Simulation summary

transition-state theory on HSE06-D3(BJ)//r²SCAN+rVV10 run on methyl-terminated amorphous SiO2 with residual OH (2.8 Si-CH3 and 1.4 OH per nm²), a model of SiOCH, reaction O-H* + Ru(EtCp)2 → O-Ru(EtCp)* + EtCpH (Ru(EtCp)2 = bis(ethylcyclopentadienyl)ruthenium) at a full inhibitor layer of tris(dimethylamino)(methyl)silane (bound by SiMe(NMe2)3 + H* → SiC5H15N2* + C2H7N; 0.7 per nm²), 10 Pa gas pressure, 1.45 nm² cell (remark: not checked against measurements; one patch of a glass that a learned potential made; the slab may have a lower form; with estimated vibrations) finished: Arrhenius Ea of the reaction from the adsorbed state at 250 °C = 2.51 eV, log10[k(250 °C)/s⁻¹] for the adsorbed precursor state reacting = -11.0, log10 of the reverse rate constant in s⁻¹ at 250 °C = 8.4, kB T² d ln k_des/dT for the gaseous product at 250 °C = 1.18 eV, log10 of the desorption rate constant of the gaseous product in s⁻¹ at 250 °C = 7.8, base-10 logarithm of the reactive sticking coefficient, 250 °C = -23.4